Simulation summary

A nearest-neighbor Ga_Al–Sc_Al pair in w-aluminium nitride was studied in PBE0, where its binding energy (positive if they attract) (Ga_Al(0) + Sc_Al(0) → Ga_Al–Sc_Al(0)) equals -0.01 eV.

Within r2SCAN, a nearest-neighbor S_O–V_O pair in baddeleyite-type hafnium dioxide (remark: S_O–v_O(+6) is lower with its parts further apart; S_O–v_O(+6) has rearranged away from the named sites; S_O–v_O(+6) may not be converged; the host may rearrange around S_O–v_O(+6); a level of S_O–v_O may be missing) is found to have a binding energy (positive if they attract) (S_O(+4) + v_O(+2) → S_O–v_O(+6)) of -0.97 eV.

A nearest-neighbor Ta_Hf–V_Hf pair in monoclinic ordered Hf0.5Zr0.5O2 [Pc] (an ordered alloy) was studied in r2SCAN (remark: v_Hf can rearrange into a lower defect), where its binding energy (positive if they attract) (Ta_Hf(+1) + v_Hf(-2) → Ta_Hf–v_Hf(-1)) equals 0.55 eV and its binding energy (positive if they attract) (Ta_Hf(+1) + v_Hf(-4) → Ta_Hf–v_Hf(-3)) equals 0.82 eV.

Within PBE0, a nearest-neighbor Mg_Zr–Ti_Zr pair in monoclinic zirconium oxide [P21/c] (remark: the host may rearrange around Mg_Zr–Ti_Zr(+2); the host may rearrange around Mg_Zr(+1)) is found to have a binding energy (positive if they attract) (Mg_Zr(+1) + Ti_Zr(+1) → Mg_Zr–Ti_Zr(+2)) of -0.22 eV.

Within HSE06, a nearest-neighbor Ge_Ga–S_O pair in monoclinic gallia (remark: Ge_Ga–S_O(+5) may not be converged; the host may rearrange around Ge_Ga–S_O(+5); S_O(+4) may not be converged; the host may rearrange around S_O(+4)) is found to have a binding energy (positive if they attract) (Fermi level at the host's own trapped hole's level) of -1.65 eV.

Within HSE06, C on N's site next to O on N's site in wurtzite GaN [P63mc] is found to have a binding energy (positive if they attract) (C_N(0) + O_N(+1) → C_N–O_N(+1)) of 0.12 eV and a binding energy (positive if they attract) (C_N(-1) + O_N(+1) → C_N–O_N(0)) of 0.52 eV.

Li on Zn's site next to Mg on Zn's site in wurtzite ZnO [P63mc] was studied in HSE06 (remark: a level of Li_Zn(0) may be missing; Li_Zn probably holds its hole too weakly here), where its binding energy (positive if they attract) (Fermi level at the valence band's top) equals 0.00 eV and its binding energy (positive if they attract) (between neutral defects) equals 0.00 eV.

Within PBE0, a nearest-neighbor Cl_O–Si_Al pair in sapphire (aluminium oxide) (remark: Cl_O–Si_Al(-2) has rearranged away from the named sites; the host may rearrange around Cl_O–Si_Al(-2); the host may rearrange around Cl_O(-1)) is found to have a binding energy (positive if they attract) (Cl_O(-1) + Si_Al(-1) → Cl_O–Si_Al(-2)) of 2.29 eV.